First-principles data

* non-crystalline In–Ga–Zn oxide with [In]:[Ga]:[Zn] = 4:1:1, In atom (with a share of the trapped electrons; neighbours O at 2.16, 2.23, 2.37 and 2.38 Å; nearest metal In at 2.97 Å; 3.39 Å from the defect) at interstitial H (charge -1; as a hydroxyl; nearest metals In at 2.4 Å, Zn at 2.6 Å, In at 2.8 Å, In at 2.8 Å and In at 3.1 Å): DFT-r2SCAN (remark: such values missed their lab check, which had only other elements; a learned potential made the glass; metals trap two of the electrons, and in HSE06 such forms are almost never as stable as charge +1; includes a lasting rearrangement of the glass; the sign means little, as η is near 1) ¹¹⁵In NQCC (C_Q) 221 MHz, asymmetry parameter η of the electric field gradient tensor 1
* a-In2O3, In atom (bonded to 5 O at 2.08 to 2.27 Å) (the higher in coupling of 2 such), sample 2, generated by quenching, no defect introduced: HSE06 on r2SCAN geometries (remark: such values missed their lab check, which had only other elements; a learned potential made the glass) ¹¹⁵In NQCC (C_Q) 180 MHz
* non-crystalline In–Ga–Zn oxide with [In]:[Ga]:[Zn] = 2:1:1, In atom (bonded to 6 O; 3.98 Å from the defect) at interstitial H (charge +1; as a hydroxyl; nearest metals Zn at 2.3 Å, Ga at 2.4 Å, Zn at 2.9 Å, Zn at 3.0 Å and In at 3.0 Å): HSE06 on r2SCAN geometries (remark: such values missed their lab check, which had only other elements; a learned potential made the glass; the structure isn't a minimum in HSE06) ¹¹⁵In NQCC (C_Q) -192 MHz
* amorphous In-Ga oxide (In:Ga = 2:1), In atom (bonded to 6 O; 2.67 Å from the defect) at interstitial H (charge -1; as a hydroxyl; nearest metals Ga at 2.4 Å, In at 2.4 Å, Ga at 2.4 Å, In at 2.7 Å and Ga at 2.7 Å): LAK on r2SCAN geometries (remark: such values missed their lab check, which had only other elements; a learned potential made the glass; the structure isn't a minimum in HSE06; metals trap two of the electrons, and in HSE06 such forms are almost never as stable as charge +1) ¹¹⁵In NQCC (C_Q) -250 MHz
* amorphous InGaZnO4 of low density (4.75 g/cm³), In atom (bonded to 5 O at 2.07 to 2.30 Å), defect-free, quenched sample 5: LAK on r2SCAN geometries (remark: such values missed their lab check, which had only other elements; a learned potential made the glass) ¹¹⁵In NQCC (C_Q) -206 MHz
* non-crystalline In–Ga–Zn oxide with [In]:[Ga]:[Zn] = 2:3:1, In atom (with a share of the trapped electrons; neighbours O at 2.13, 2.20, 2.21 and 2.32 Å; nearest metal Ga at 2.70 Å; 2.87 Å from the defect) at interstitial H (charge -1; as a hydroxyl; nearest metals Zn at 2.5 Å, Ga at 2.6 Å, In at 2.8 Å, In at 2.9 Å and In at 3.0 Å): LAK on r2SCAN geometries (remark: such values missed their lab check, which had only other elements; a learned potential made the glass; metals trap two of the electrons, and in HSE06 such forms are almost never as stable as charge +1; includes a lasting rearrangement of the glass) ¹¹⁵In NQCC (C_Q) -235 MHz, asymmetry parameter η of the electric field gradient tensor 0.05
* non-crystalline In–Ga–Zn oxide with [In]:[Ga]:[Zn] = 10:1:1, In atom (bonded to 6 O; 2.64 Å from the defect) at interstitial H (charge +1; as a hydroxyl; nearest metals In at 2.6 Å, In at 2.6 Å, Ga at 2.7 Å, In at 3.1 Å and Zn at 3.2 Å): LAK on r2SCAN geometries (remark: such values missed their lab check, which had only other elements; a learned potential made the glass; the sign means little, as η is near 1) ¹¹⁵In NQCC (C_Q) 109 MHz
* non-crystalline In–Ga–Zn oxide with [In]:[Ga]:[Zn] = 2:1:2, In atom (bonded to 6 O; 3.84 Å from the defect) at an O vacancy (charge 0; the missing O was bonded to 3 In and 1 Ga; nearest metals Ga at 1.8 Å, In at 2.0 Å, In at 2.4 Å, In at 2.5 Å and Ga at 3.5 Å): LAK on r2SCAN geometries (remark: such values missed their lab check, which had only other elements; a learned potential made the glass) ¹¹⁵In NQCC (C_Q) -206 MHz
* non-crystalline In–Ga–Zn oxide with [In]:[Ga]:[Zn] = 3:1:2, In atom (with a share of the trapped electrons; neighbours O at 2.17, 2.19 and 2.24 Å; nearest metal Zn at 3.09 Å; 2.58 Å from the defect) at interstitial H (charge -1; as a hydroxyl; nearest metals Ga at 2.4 Å, In at 2.6 Å, In at 2.7 Å, Zn at 3.3 Å and In at 3.6 Å): DFT-r2SCAN (remark: such values missed their lab check, which had only other elements; a learned potential made the glass; it may ionize in a larger cell; metals trap two of the electrons, and in HSE06 such forms are almost never as stable as charge +1) ¹¹⁵In NQCC (C_Q) -223 MHz, asymmetry parameter η of the electric field gradient tensor 0.61
* non-crystalline In–Ga–Zn oxide with [In]:[Ga]:[Zn] = 5:1:3, In atom (bonded to 6 O; 3.95 Å from the defect) at an O vacancy (charge 0; the missing O was bonded to 1 Ga and 2 Zn; nearest metals Ga at 1.6 Å, Zn at 1.7 Å, Zn at 1.8 Å, In at 3.0 Å and Ga at 3.4 Å): LAK on r2SCAN geometries (remark: such values missed their lab check, which had only other elements; a learned potential made the glass) ¹¹⁵In NQCC (C_Q) -130 MHz
* non-crystalline In–Ga–Zn oxide with [In]:[Ga]:[Zn] = 1:3:2, In atom (bonded to 6 O at 2.04 to 2.62 Å), sample 5, generated by quenching, no defect introduced: HSE06 on r2SCAN geometries (remark: such values missed their lab check, which had only other elements; a learned potential made the glass) ¹¹⁵In NQCC (C_Q) -239 MHz
* amorphous InZnO_x (In/Zn = 5/1), In atom (bonded to 6 O; to 5 O without the defect; 3.43 Å from the defect) at interstitial H (charge -1; as H on metal; nearest metals In at 1.9 Å, In at 2.0 Å, In at 2.7 Å, In at 2.9 Å and In at 3.4 Å): LAK on r2SCAN geometries (remark: such values missed their lab check, which had only other elements; a learned potential made the glass; usually not the lowest form at this charge; includes a lasting rearrangement of the glass) ¹¹⁵In NQCC (C_Q) 196 MHz
* non-crystalline In–Ga–Zn oxide with [In]:[Ga]:[Zn] = 1:2:1, In atom (bonded to 4 O; 3.92 Å from the defect) at interstitial H (charge -1; as a hydroxyl; nearest metals Ga at 2.4 Å, In at 2.5 Å, Ga at 3.0 Å, In at 3.3 Å and Ga at 3.3 Å): LAK on r2SCAN geometries (remark: such values missed their lab check, which had only other elements; a learned potential made the glass; metals trap two of the electrons, and in HSE06 such forms are almost never as stable as charge +1; includes a lasting rearrangement of the glass) ¹¹⁵In NQCC (C_Q) -252 MHz
* amorphous In-Ga-Zn oxide (In:Ga:Zn = 5:1:6), In atom (bonded to 4 O and 1 H; to 5 O without the defect; 1.87 Å from the defect) at an O vacancy holding one H (charge +1; as H on metal; the missing O was bonded to 1 In, 1 Ga and 2 Zn; nearest metals Ga at 1.8 Å, Zn at 2.0 Å, In at 2.1 Å, Zn at 2.7 Å and Zn at 3.0 Å): HSE06 on r2SCAN geometries (remark: such values missed their lab check, which had only other elements; a learned potential made the glass) ¹¹⁵In NQCC (C_Q) -182 MHz
* non-crystalline In–Ga–Zn oxide with [In]:[Ga]:[Zn] = 1:3:6, In atom (bonded to 5 O; 3.12 Å from the defect) at an O vacancy holding two H (charge 0; as two H on metals; the missing O was bonded to 1 In, 1 Ga and 1 Zn; nearest metals Ga at 2.2 Å, Zn at 2.2 Å, In at 2.3 Å, Zn at 3.3 Å and Zn at 3.5 Å): HSE06 on r2SCAN geometries (remark: such values missed their lab check, which had only other elements; a learned potential made the glass) ¹¹⁵In NQCC (C_Q) 290 MHz
* amorphous In-Ga oxide (In:Ga = 1:1), In atom (bonded to 5 O; 3.73 Å from the defect) at an O vacancy (charge 0; the missing O was bonded to 2 In and 1 Ga; nearest metals In at 1.6 Å, In at 1.8 Å, Ga at 2.2 Å, Ga at 3.6 Å and Ga at 3.7 Å): DFT-r2SCAN (remark: such values missed their lab check, which had only other elements; a learned potential made the glass) ¹¹⁵In NQCC (C_Q) -350 MHz, asymmetry parameter η of the electric field gradient tensor 0.50